When the Ti-Nb-Cu compound Ti$_3$Nb$_2$Cu$_5$ in P3m1 is calculated with r2SCAN, the formation energy is 0.18 eV per atom.
We ran PET-MAD-S 1.6 (machine-learned potential) on tin molybdenum sulfide (SnMoS$_4$) in P2/m (remark: doubtful: it includes the strain energy of another functional's geometry) and found that its formation energy is -0.55 eV per atom.
When lead hafnium tin oxide (Pb$_2$HfSnO$_6$) in P4/mmm is calculated with PBE (remark: doubtful: it includes the strain energy of another functional's geometry), the formation energy is -1.92 eV per atom.
We ran optB88-vdW on LaScHf2O7 in C2 (remark: doubtful: it includes the strain energy of another functional's geometry) and found that its formation energy is -3.73 eV per atom.